Relaxed structures from a DFT study of As on Al's site at the Al core of the 30° Shockley partial in AlAs (F-43m)

They can include metastable forms and reference structures, such as a clean host or a free molecule. Learned potentials proposed many of the starting structures, and made any amorphous part.

The defect in the dipole's cell (Al287As289, charge -2), relaxed in r2SCAN:
576
Lattice="21.4726 -19.6914 0.9582 20.3661 19.6914 -0.876 0 0 16.0645" pbc="T T T"
As 12.51 9.414 -0.381
Al 14.846 10.227 -0.259
Al 28.773 10.243 -0.303
As 17.213 6.136 -0.209
As 24.183 6.136 -0.166
Al 19.534 6.953 -0.171
Al 26.492 6.957 -0.217
As 19.513 9.41 -0.188
As 26.466 9.409 -0.225
Al 21.833 10.231 -0.178
As 14.871 12.69 -0.237
Al 17.204 13.508 -0.162
Al 24.157 13.512 -0.171
As 21.943 2.857 -0.088
Al 24.247 3.681 -0.106
As 21.84 12.688 -0.148
As 17.264 15.965 -0.08
As 24.187 15.967 -0.096
Al 22.081 0.401 0.035
Al 19.595 16.805 -0.049
Al 26.906 -2.866 0.226
Al 13.012 -2.923 0.256
As 29.353 -6.935 0.384
As 31.741 -3.546 0.385
Al 10.755 -6.311 0.462
Al 31.68 -6.044 0.476
As 10.78 -3.906 0.467
As 8.407 -7.011 0.602
Al 6.13 -2.881 0.729
Al 34.163 -2.772 0.765
As 6.187 -0.419 0.933
As 34.454 -0.404 1.03
Al 3.939 0.433 0.979
As 41.256 -0.425 1.059
Al 38.971 0.402 1.103
As 4.239 2.886 1.209
Al 6.615 3.652 1.294
As 6.66 6.128 1.38
Al 34.553 3.644 1.468
As 34.563 6.119 1.519
Al 9.005 6.923 1.545
Al 11.344 10.268 1.602
As 11.441 2.8 1.652
As 13.705 6.132 1.701
Al 29.948 7.003 1.675
As 29.94 9.444 1.683
As 9.607 -0.636 1.774
As 32.168 3.015 1.757
Al 13.758 3.665 1.773
As 20.707 6.136 1.844
As 27.651 6.151 1.789
Al 16.033 6.95 1.785
Al 23.021 6.955 1.841
As 16.021 9.412 1.761
As 22.995 9.411 1.826
Al 18.348 10.229 1.817
Al 25.31 10.232 1.79
As 18.365 12.688 1.847
As 25.309 12.683 1.818
As 18.46 2.861 1.886
As 25.401 2.859 1.912
Al 20.77 3.679 1.906
Al 27.693 3.697 1.86
Al 20.688 13.511 1.869
As 20.735 15.969 1.947
Al 23.055 16.807 1.932
Al 11.806 0.369 2.003
Al 18.622 0.406 2.034
Al 25.546 0.404 2.031
As 16.339 -0.425 2.05
As 23.246 -0.424 2.055
As 29.915 -0.377 2.061
As 18.758 -16.822 2.192
Al 21.072 -15.986 2.162
As 21.143 -13.523 2.241
As 21.077 -3.697 2.184
Al 16.446 -2.881 2.19
Al 23.391 -2.879 2.189
Al 16.509 -12.727 2.302
Al 23.468 -12.701 2.254
As 16.521 -10.265 2.334
As 23.494 -10.238 2.28
Al 18.836 -9.437 2.283
Al 25.824 -9.426 2.329
As 18.819 -6.977 2.269
As 25.818 -6.96 2.299
Al 14.192 -6.179 2.331
Al 21.134 -6.156 2.25
As 14.16 -3.727 2.27
As 28.108 -3.66 2.278
Al 30.446 -2.811 2.319
Al 28.148 -6.131 2.365
Al 9.599 -3.024 2.421
As 30.496 -10.28 2.463
Al 11.907 -9.487 2.453
As 11.907 -7.057 2.467
As 32.837 -6.94 2.509
As 32.076 0.651 2.462
Al 7.255 -6.186 2.626
Al 35.182 -6.154 2.722
As 7.269 -3.742 2.693
As 35.235 -3.699 2.802
Al 37.585 -2.883 2.891
Al 7.558 0.336 2.894
As 2.794 -0.42 2.958
Al 0.526 0.422 3.014
As 37.834 -0.435 3.108
Al 35.526 0.34 3.095
As 7.836 2.792 3.288
As 35.678 2.819 3.446
Al 33.428 6.99 3.544
Al 10.203 3.575 3.607
As 10.185 6.071 3.579
As 12.514 9.421 3.634
As 31.086 6.281 3.696
Al 12.509 6.939 3.686
Al 28.779 10.253 3.707
As 14.959 2.858 3.819
Al 31.073 3.856 3.768
As 17.217 6.138 3.808
Al 19.538 6.952 3.846
Al 26.492 6.971 3.801
As 19.519 9.41 3.827
As 26.469 9.422 3.789
Al 14.849 10.235 3.758
Al 21.839 10.232 3.838
As 14.873 12.7 3.78
Al 24.167 13.517 3.84
As 21.935 2.857 3.929
As 28.826 2.897 3.884
Al 17.275 3.678 3.876
Al 24.238 3.682 3.914
As 24.184 6.139 3.851
As 21.849 12.689 3.865
Al 17.208 13.514 3.857
As 17.266 15.973 3.94
As 24.209 15.971 3.907
Al 15.153 0.402 4.029
Al 22.068 0.401 4.048
Al 19.601 16.805 3.973
As 12.881 -0.439 4.079
As 19.77 -0.42 4.063
As 26.613 -0.421 4.103
Al 28.878 0.437 4.088
As 22.22 -16.808 4.162
Al 17.605 -16.005 4.215
Al 24.557 -15.981 4.179
As 17.596 -3.696 4.213
As 24.571 -3.699 4.219
Al 19.9 -2.876 4.18
As 17.667 -13.54 4.295
As 24.628 -13.518 4.261
Al 19.982 -12.711 4.257
Al 26.971 -12.723 4.335
As 20 -10.25 4.287
As 26.998 -10.249 4.347
Al 15.368 -9.429 4.349
Al 22.321 -9.43 4.285
As 15.345 -6.976 4.343
As 22.306 -6.971 4.266
Al 17.652 -6.152 4.276
Al 24.629 -6.156 4.292
Al 12.98 -2.895 4.26
Al 26.889 -2.865 4.26
Al 29.333 -9.428 4.448
As 29.341 -6.945 4.398
As 10.719 -3.781 4.449
As 31.691 -3.584 4.396
As 13.061 -10.255 4.457
Al 10.735 -6.212 4.462
Al 31.672 -6.08 4.485
As 8.412 -6.997 4.612
Al 6.156 -2.866 4.734
Al 34.066 -2.832 4.796
As 6.249 -0.407 4.86
Al 3.987 0.425 4.944
Al 32.137 0.741 4.985
As 34.313 -0.391 5.14
As 41.231 -0.423 5.101
Al 38.936 0.407 5.148
As 4.258 2.88 5.211
Al 6.638 3.637 5.29
As 6.668 6.119 5.381
Al 34.581 3.754 5.466
As 34.593 6.198 5.528
Al 9.009 6.923 5.556
Al 11.347 10.267 5.619
As 9.47 -0.557 5.735
As 11.438 2.809 5.678
As 32.27 3.05 5.709
As 13.706 6.135 5.719
Al 29.936 7.048 5.721
As 29.932 9.485 5.717
Al 13.748 3.667 5.795
As 27.644 6.176 5.813
Al 16.034 6.951 5.801
As 16.026 9.413 5.774
As 22.998 9.411 5.843
Al 18.354 10.23 5.831
Al 25.312 10.236 5.809
As 25.312 12.687 5.834
As 18.454 2.86 5.907
As 25.382 2.868 5.939
Al 20.766 3.676 5.929
Al 27.668 3.723 5.872
As 20.707 6.134 5.863
Al 23.022 6.955 5.859
As 18.377 12.689 5.858
Al 20.702 13.514 5.882
Al 23.09 16.812 5.941
As 30.205 -0.368 6.023
As 20.764 15.972 5.957
As 16.286 -0.414 6.078
As 23.196 -0.427 6.087
Al 11.643 0.356 6.052
Al 18.587 0.404 6.054
Al 25.475 0.411 6.086
As 18.749 -16.82 6.213
Al 21.068 -15.988 6.18
As 21.07 -3.697 6.201
Al 16.416 -2.87 6.209
Al 23.382 -2.88 6.209
As 21.14 -13.526 6.258
Al 16.534 -12.689 6.316
Al 23.467 -12.705 6.271
As 16.532 -10.236 6.347
As 23.492 -10.242 6.296
Al 18.845 -9.423 6.299
Al 25.823 -9.429 6.342
As 18.82 -6.967 6.283
As 25.817 -6.963 6.313
Al 21.133 -6.153 6.267
As 14.119 -3.694 6.292
As 28.11 -3.669 6.295
Al 30.436 -2.808 6.341
Al 14.172 -6.147 6.35
Al 28.147 -6.137 6.384
Al 9.551 -2.857 6.437
As 30.498 -10.281 6.477
Al 11.89 -9.42 6.473
As 11.867 -6.969 6.491
As 32.836 -6.94 6.527
Al 7.255 -6.174 6.637
Al 35.179 -6.144 6.733
As 7.271 -3.738 6.702
As 35.22 -3.676 6.823
Al 37.58 -2.878 6.91
Al 7.563 0.374 6.865
As 2.878 -0.416 6.965
Al 0.589 0.416 7.018
As 37.725 -0.416 7.126
Al 35.416 0.437 7.215
As 7.817 2.824 7.312
As 35.66 2.888 7.462
Al 10.186 3.589 7.617
As 10.182 6.082 7.598
Al 33.426 7.003 7.556
Al 31.1 3.783 7.725
As 31.103 6.228 7.694
Al 12.509 6.94 7.704
As 12.515 9.421 7.651
Al 28.775 10.283 7.737
As 14.945 2.858 7.84
As 17.213 6.134 7.825
Al 26.49 6.978 7.829
As 19.52 9.411 7.843
As 26.47 9.432 7.814
Al 14.851 10.234 7.767
As 14.879 12.7 7.783
As 28.835 2.897 7.864
Al 17.265 3.674 7.896
Al 24.238 3.69 7.943
As 24.183 6.146 7.874
Al 19.535 6.952 7.863
Al 21.841 10.234 7.854
As 21.857 12.692 7.882
Al 17.215 13.512 7.864
Al 24.177 13.523 7.859
As 17.282 15.971 7.94
As 24.227 15.979 7.93
Al 28.987 0.448 7.982
As 21.934 2.86 7.954
Al 19.618 16.806 7.975
As 12.783 -0.421 8.132
As 19.756 -0.42 8.077
As 26.698 -0.41 8.066
Al 15.081 0.401 8.068
Al 22.05 0.403 8.08
As 22.235 -16.811 8.169
Al 17.608 -15.992 8.237
Al 24.572 -15.988 8.183
As 17.587 -3.694 8.221
As 24.577 -3.693 8.232
Al 19.892 -2.875 8.195
As 17.67 -13.528 8.31
As 24.634 -13.524 8.273
Al 19.987 -12.707 8.274
Al 26.975 -12.723 8.336
As 20.005 -10.246 8.302
Al 22.326 -9.428 8.301
As 15.339 -6.968 8.349
As 22.31 -6.968 8.28
Al 24.633 -6.153 8.307
Al 17.648 -6.149 8.288
Al 12.937 -2.869 8.296
Al 26.897 -2.862 8.27
As 26.999 -10.251 8.357
Al 15.366 -9.421 8.362
As 29.341 -6.952 8.415
As 31.689 -3.596 8.412
As 13.054 -10.238 8.458
Al 29.333 -9.432 8.462
Al 10.696 -6.109 8.503
Al 31.671 -6.084 8.506
As 10.636 -3.65 8.509
As 8.4 -6.968 8.638
Al 6.185 -2.878 8.752
Al 34.052 -2.814 8.834
As 6.382 -0.42 8.884
Al 4.092 0.417 8.963
As 41.255 -0.421 9.078
Al 38.957 0.41 9.116
As 34.198 -0.366 9.204
As 4.266 2.88 9.225
Al 6.622 3.68 9.298
As 6.663 6.15 9.397
Al 34.546 3.747 9.504
As 34.587 6.194 9.541
Al 9.009 6.932 9.575
Al 11.349 10.267 9.638
As 11.404 2.793 9.694
As 32.236 3.02 9.701
As 13.696 6.123 9.739
Al 29.951 7.027 9.716
As 29.938 9.469 9.721
Al 13.726 3.65 9.815
As 27.659 6.156 9.824
Al 16.026 6.944 9.816
As 16.022 9.407 9.786
Al 18.35 10.228 9.845
Al 25.311 10.243 9.83
As 18.45 2.86 9.925
As 25.413 2.865 9.949
Al 20.761 3.68 9.946
Al 27.714 3.697 9.895
As 20.704 6.137 9.881
Al 23.018 6.96 9.879
As 22.996 9.416 9.863
As 18.375 12.688 9.871
As 25.312 12.694 9.86
Al 20.701 13.515 9.895
As 30.074 -0.426 9.99
As 20.765 15.974 9.969
Al 23.091 16.815 9.956
As 16.291 -0.42 10.078
As 23.249 -0.421 10.085
Al 18.585 0.404 10.064
Al 25.549 0.408 10.071
As 18.761 -16.819 10.219
Al 21.081 -15.989 10.187
As 21.078 -3.693 10.21
Al 16.412 -2.874 10.22
Al 23.392 -2.876 10.221
Al 11.592 0.349 10.163
As 21.146 -13.527 10.271
Al 16.53 -12.691 10.331
Al 23.472 -12.708 10.283
As 23.493 -10.245 10.311
Al 18.846 -9.423 10.312
As 18.823 -6.967 10.292
As 25.813 -6.971 10.328
Al 21.137 -6.15 10.279
As 14.116 -3.702 10.297
As 28.097 -3.689 10.311
Al 32.219 0.66 10.35
As 16.533 -10.237 10.356
Al 25.823 -9.435 10.356
Al 14.172 -6.152 10.362
Al 28.141 -6.149 10.401
Al 30.421 -2.833 10.354
As 30.499 -10.275 10.496
Al 11.889 -9.419 10.475
As 11.864 -6.97 10.482
As 32.842 -6.942 10.544
Al 9.565 -2.848 10.63
Al 7.258 -6.168 10.674
Al 35.191 -6.16 10.742
As 7.274 -3.728 10.748
As 35.251 -3.7 10.813
Al 37.609 -2.888 10.916
As 2.907 -0.412 10.953
Al 0.615 0.418 11.001
Al 7.499 0.405 10.958
As 37.832 -0.433 11.107
Al 35.53 0.366 11.19
As 9.652 -0.527 11.275
As 7.773 2.859 11.323
As 35.673 2.847 11.461
Al 10.155 3.577 11.631
As 10.174 6.075 11.618
Al 33.434 7.001 11.568
Al 31.148 3.823 11.746
As 31.104 6.255 11.715
Al 12.5 6.934 11.722
As 12.511 9.417 11.671
As 17.209 6.136 11.842
Al 26.496 6.969 11.834
As 26.47 9.42 11.826
Al 14.849 10.225 11.783
Al 28.781 10.247 11.753
As 14.88 12.687 11.798
As 14.948 2.844 11.855
As 28.888 2.864 11.886
Al 17.262 3.676 11.912
Al 24.245 3.683 11.945
As 24.187 6.14 11.884
Al 19.531 6.953 11.88
As 19.513 9.412 11.86
Al 21.834 10.235 11.871
As 21.845 12.693 11.901
Al 17.213 13.508 11.88
Al 24.164 13.521 11.879
Al 29.002 0.387 12.041
As 21.941 2.858 11.961
As 17.284 15.965 11.96
As 24.205 15.979 11.956
Al 19.616 16.805 11.987
As 19.784 -0.419 12.074
As 26.698 -0.419 12.103
Al 15.163 0.389 12.101
Al 22.081 0.402 12.075
As 22.239 -16.809 12.181
Al 17.609 -15.997 12.243
Al 24.573 -15.988 12.197
As 17.599 -3.698 12.226
As 24.579 -3.697 12.249
Al 19.902 -2.874 12.204
As 12.896 -0.447 12.167
As 17.673 -13.532 12.321
As 24.636 -13.522 12.289
Al 19.989 -12.709 12.287
As 20.005 -10.247 12.316
Al 22.326 -9.428 12.316
As 22.31 -6.968 12.295
Al 17.656 -6.152 12.298
Al 24.634 -6.156 12.324
Al 12.978 -2.896 12.329
Al 26.901 -2.869 12.289
Al 26.973 -12.713 12.358
As 27 -10.242 12.378
Al 15.373 -9.427 12.373
As 15.349 -6.977 12.355
As 29.349 -6.944 12.431
As 31.712 -3.581 12.422
As 13.063 -10.247 12.456
Al 29.336 -9.425 12.481
Al 10.734 -6.214 12.544
Al 31.68 -6.073 12.52
As 10.711 -3.785 12.576
As 8.41 -7.002 12.658
Al 6.156 -2.872 12.778
Al 34.108 -2.857 12.83
As 6.282 -0.409 12.942
Al 32.32 0.649 12.944
Al 4.01 0.424 13.016
As 41.306 -0.424 13.069
Al 39.026 0.416 13.107
As 34.471 -0.456 13.235
As 4.244 2.885 13.254
Al 6.602 3.684 13.324
As 6.657 6.152 13.423
Al 34.589 3.735 13.508
As 34.598 6.184 13.551
Al 9.004 6.931 13.592
As 11.385 2.758 13.704
As 32.295 2.979 13.719
Al 29.955 6.997 13.749
As 29.942 9.439 13.748
Al 11.344 10.273 13.655
Al 13.72 3.626 13.826
As 13.688 6.105 13.753
As 27.655 6.15 13.835
Al 16.018 6.937 13.834
As 16.014 9.402 13.807
Al 25.306 10.227 13.842
As 18.463 2.861 13.935
Al 27.702 3.694 13.866
As 20.706 6.137 13.893
Al 23.02 6.955 13.889
As 22.991 9.409 13.875
Al 18.343 10.224 13.864
As 18.364 12.684 13.893
As 25.3 12.677 13.873
Al 20.688 13.513 13.916
As 30.3 -0.356 14.038
As 25.406 2.859 13.956
Al 20.772 3.68 13.956
As 20.741 15.972 13.993
Al 23.062 16.813 13.98
As 16.371 -0.432 14.094
As 23.238 -0.425 14.104
Al 11.598 0.31 14.134
Al 18.644 0.407 14.078
Al 25.533 0.402 14.087
As 18.766 -16.812 14.229
Al 21.082 -15.984 14.2
As 21.077 -3.695 14.225
Al 16.449 -2.887 14.237
Al 23.391 -2.879 14.235
As 21.148 -13.522 14.287
Al 16.536 -12.695 14.346
Al 23.473 -12.702 14.299
As 23.496 -10.238 14.328
Al 18.846 -9.424 14.328
As 18.823 -6.968 14.309
As 25.824 -6.959 14.347
Al 21.137 -6.151 14.295
As 14.164 -3.736 14.313
As 28.134 -3.662 14.323
As 16.534 -10.241 14.373
Al 25.827 -9.425 14.377
Al 14.197 -6.186 14.38
Al 28.155 -6.129 14.416
Al 30.471 -2.793 14.377
As 30.497 -10.275 14.514
Al 11.909 -9.494 14.495
As 11.912 -7.065 14.5
As 32.837 -6.934 14.565
Al 9.564 -3.027 14.637
Al 7.246 -6.202 14.681
Al 35.192 -6.172 14.759
As 7.241 -3.762 14.761
As 35.259 -3.726 14.834
Al 37.603 -2.881 14.932
As 2.836 -0.414 14.996
Al 0.559 0.421 15.042
Al 7.351 0.408 15.022
As 37.938 -0.44 15.093
Al 35.661 0.364 15.224
As 9.537 -0.628 15.253
As 7.776 2.841 15.342
As 35.696 2.844 15.478
Al 10.17 3.572 15.65
As 10.173 6.068 15.631
Al 33.438 6.955 15.59
Al 31.108 3.707 15.727
As 31.119 6.164 15.735
Al 12.501 6.932 15.734
As 14.961 2.847 15.863
As 28.827 2.893 15.893
Al 17.275 3.677 15.921
Al 29.023 0.458 15.966
As 12.96 -0.468 16.093
As 19.79 -0.422 16.108
As 26.731 -0.414 16.096
Al 15.21 0.395 16.073
As 22.223 -16.807 16.205
Al 24.558 -15.981 16.224
Al 19.91 -2.878 16.226
Al 17.618 -15.992 16.264
As 17.675 -13.529 16.341
As 24.63 -13.517 16.309
Al 19.989 -12.705 16.306
As 20.004 -10.244 16.334
Al 22.325 -9.425 16.333
As 22.31 -6.965 16.312
Al 17.659 -6.162 16.321
Al 24.635 -6.15 16.339
As 17.61 -3.706 16.254
As 24.581 -3.69 16.263
Al 26.971 -12.717 16.386
As 27.001 -10.243 16.399
Al 15.37 -9.448 16.396
As 15.355 -6.995 16.384
As 13.066 -10.29 16.493
Al 29.336 -9.419 16.499
